Within r2SCAN+U+rVV10, KSr2TiCl8 [P2/m, no. 10] is found to have a magnetic moment of 0.08 Bohr magnetons per atom.